Computed values

Ca$_{2}$Cu$_{3}$Al$_{5}$ (space group #72); DFT (r2SCAN); 3d-projected electron count per Cu site in the occupied bands: 9.7; mean energy of the filled copper 3d states measured from the Fermi level: -3.50 eV; 3p-projected electron count per Al site in the occupied bands: 2.6; mean energy of the filled aluminum 3p states measured from the Fermi level: -2.73 eV
NaTlCdCl4 (space group P21/m); r2SCAN+rVV10; 6s-projected electron count per Tl site in the occupied bands: 2.0; thallium 6s band centre (filled states only, valence band top at zero): -2.87 eV; 6p-projected electron count per Tl site in the occupied bands: 0.7; 4d-projected electron count per Cd site in the occupied bands: 10; cadmium 4d band centre (filled states only, valence band top at zero): -6.97 eV; 3p-projected electron count per Cl site in the occupied bands: 5.6
KTlSeO$_{4}$ (space group #63); DFT (r2SCAN); 4p-projected electron count per Se site in the occupied bands: 1.4; selenium 4p band centre (filled states only, valence band top at zero): -5.50 eV; 2p-projected electron count per O site in the occupied bands: 4.9; oxygen 2p band centre (filled states only, valence band top at zero): -2.40 eV
BC$_{20}$BrF$_{14}$ (space group #2); r2SCAN+rVV10; 2p-projected electron count per F site in the occupied bands: 5.2; fluorine 2p band centre (filled states only, valence band top at zero): -6.34 eV
Mg$_{4}$MnRh$_{5}$ (space group #123); DFT (r2SCAN); 3d-projected electron count per Mn site in the occupied bands: 5.5; mean energy of the filled manganese 3d states measured from the Fermi level: -2.71 eV; 4d-projected electron count per Rh site in the occupied bands: 8.8; mean energy of the filled rhodium 4d states measured from the Fermi level: -1.93 eV
K5PaF9 (space group Cmc21); DFT (r2SCAN); 2p-projected electron count per F site in the occupied bands: 5.6; fluorine 2p band centre (filled states only, valence band top at zero): -6.13 eV
Pd6Al (space group R-3m); DFT (r2SCAN); 4d-projected electron count per Pd site in the occupied bands: 9.3; mean energy of the filled palladium 4d states measured from the Fermi level: -2.49 eV; 3p-projected electron count per Al site in the occupied bands: 1.9; mean energy of the filled aluminum 3p states measured from the Fermi level: -3.72 eV
NaAm3TaO6 (space group R-3c); DFT (r2SCAN); 6d-projected electron count per Am site in the occupied bands: 1.0; americium 6d band centre (filled states only, valence band top at zero): -5.35 eV; 5f-projected electron count per Am site in the occupied bands: 6.8; americium 5f band centre (filled states only, valence band top at zero): -0.41 eV; 5d-projected electron count per Ta site in the occupied bands: 2.5; tantalum 5d band centre (filled states only, valence band top at zero): -6.52 eV
Fe$_{6}$Ga$_{2}$C (space group #123); DFT (r2SCAN); 3d-projected electron count per Fe site in the occupied bands: 6.7; mean energy of the filled iron 3d states measured from the Fermi level: -2.72 eV; 4s-projected electron count per Ga site in the occupied bands: 1.3; mean energy of the filled gallium 4s states measured from the Fermi level: -7.52 eV; 4p-projected electron count per Ga site in the occupied bands: 2.7; mean energy of the filled gallium 4p states measured from the Fermi level: -3.79 eV
KGeSe$_{3}$ (space group #2); r2SCAN+rVV10; 3p-projected electron count per K site in the occupied bands: 6.0; potassium 3p band centre (filled states only, valence band top at zero): -13.40 eV; 4s-projected electron count per Ge site in the occupied bands: 1.3; germanium 4s band centre (filled states only, valence band top at zero): -9.32 eV; 4p-projected electron count per Ge site in the occupied bands: 2.3; 4p-projected electron count per Se site in the occupied bands: 4.5
Ir2CuZn8 (space group Immm); DFT (r2SCAN); 5d-projected electron count per Ir site in the occupied bands: 8.7; mean energy of the filled iridium 5d states measured from the Fermi level: -2.59 eV; 3d-projected electron count per Cu site in the occupied bands: 9.8; mean energy of the filled copper 3d states measured from the Fermi level: -3.45 eV; 3d-projected electron count per Zn site in the occupied bands: 10; mean energy of the filled zinc 3d states measured from the Fermi level: -7.53 eV
Mg2VN3 (space group Cmc21); DFT (r2SCAN); 3d-projected electron count per V site in the occupied bands: 3.1; vanadium 3d band centre (filled states only, valence band top at zero): -2.91 eV; 2p-projected electron count per N site in the occupied bands: 4.5; nitrogen 2p band centre (filled states only, valence band top at zero): -2.13 eV
TaNbMoRh (space group P4mm); DFT (r2SCAN); 4d-projected electron count per Rh site in the occupied bands: 8.2; mean energy of the filled rhodium 4d states measured from the Fermi level: -3.46 eV
C$_{9}$H$_{10}$N$_{4}$O$_{2}$ (space group #2); r2SCAN+rVV10; 2p-projected electron count per N site in the occupied bands: 3.1; nitrogen 2p band centre (filled states only, valence band top at zero): -4.66 eV
Na$_{2}$GaCrF$_{8}$ (space group #65); r2SCAN+U; 4s-projected electron count per Ga site in the occupied bands: 0.4; gallium 4s band centre (filled states only, valence band top at zero): -6.87 eV; 4p-projected electron count per Ga site in the occupied bands: 0.5; gallium 4p band centre (filled states only, valence band top at zero): -5.00 eV; 3d-projected electron count per Cr site in the occupied bands: 3.8; chromium 3d band centre (filled states only, valence band top at zero): -2.10 eV
Sr$_{2}$Cu$_{3}$AuGa$_{4}$ (space group #115); DFT (r2SCAN); 4p-projected electron count per Ga site in the occupied bands: 2.6; mean energy of the filled gallium 4p states measured from the Fermi level: -2.50 eV